DFT results

With PBE0, we obtain for the complex formed by interstitial N and F at the O position in monoclinic HfO2 (space group P2_1/c, No. 14) (remark: F_O–N_i(-2) can rearrange into a lower defect; F_O–N_i can rearrange into a lower defect; N_i(-3) can rearrange into a lower defect; the host may rearrange around N_i(-3); N_i can rearrange into a lower defect) a binding energy of the complex ((F_{O}-N_{i})[−2] formed from F_{O}[+1] + N_{i}[−3], energy released on pairing) of 1.49 eV.
Calculations on the complex formed by the O vacancy and C at the Al position in α-Al2O3 (space group R-3c, No. 167) with DFT-HSE06 (remark: C_Al–v_O can rearrange into a lower defect) yield a binding energy of the complex ((C_{Al}-V_{O})[+1] formed from C_{Al}[+1] + V_{O}[0], energy released on pairing) of 1.88 eV.
Calculations on the complex formed by Ga at the Si position and C at the O position in alpha-quartz SiO2 (space group P3_221, No. 154) with DFT-HSE06 (remark: C_O–Ga_Si(-3) may not be converged; C_O–Ga_Si can rearrange into a lower defect) yield a binding energy of the complex (n-type limit, EF = Ec, energy released on pairing) of -1.43 eV.
Calculations on the complex formed by S at the O position and N at the O position in wurtzite ZnO (space group P6_3mc, No. 186) with DFT-HSE06 (remark: N_O–S_O(+4) may not be converged; N_O–S_O can rearrange into a lower defect; the host may rearrange around N_O(+3)) yield a binding energy of the complex ((N_{O}-S_{O})[+4] formed from N_{O}[+3] + S_{O}[0] + h⁺, energy released on pairing) of 0.90 eV.
Calculations on the complex formed by interstitial H and Ge at the Si position in 4H-SiC with DFT-r2SCAN yield a binding energy of the complex ((Ge_{Si}-H_{i})[+1] formed from Ge_{Si}[0] + H_{i}[+1], energy released on pairing) of 0.02 eV and a binding energy of the complex ((Ge_{Si}-H_{i})[−1] formed from Ge_{Si}[0] + H_{i}[−1], energy released on pairing) of -0.03 eV.
With DFT-HSE06, we obtain for the complex formed by La at the Zr position and Cl at the O position in monoclinic ZrO2 (space group P2_1/c, No. 14) a binding energy of the complex ((Cl_{O}-La_{Zr})[+2] formed from Cl_{O}[+2] + La_{Zr}[0], energy released on pairing) of 0.98 eV, a binding energy of the complex ((Cl_{O}-La_{Zr})[0] formed from Cl_{O}[+1] + La_{Zr}[−1], energy released on pairing) of 0.66 eV and a binding energy of the complex ((Cl_{O}-La_{Zr})[−1] formed from Cl_{O}[0] + La_{Zr}[−1], energy released on pairing) of 0.61 eV.
With DFT-r2SCAN, we obtain for the complex formed by Zn at the Ga position and S at the O position in beta-Ga2O3 (space group C2/m, No. 12) a binding energy of the complex ((S_{O}-Zn_{Ga})[+1] formed from S_{O}[+2] + Zn_{Ga}[−1], energy released on pairing) of 1.12 eV and a binding energy of the complex ((S_{O}-Zn_{Ga})[−1] formed from S_{O}[0] + Zn_{Ga}[−1], energy released on pairing) of 0.30 eV.
Calculations on the complex formed by Al at the Zr position and Al at the Hf position in Hf1 O4 Zr1 (space group Pc, No. 7) (alloy with ordered site occupancy) with DFT-HSE06 (remark: the host may rearrange around Al_Hf–Al_Zr(0)) yield a binding energy of the complex ((Al_{Hf}-Al_{Zr})[0] formed from Al_{Hf}[0] + Al_{Zr}[0], energy released on pairing) of 1.13 eV.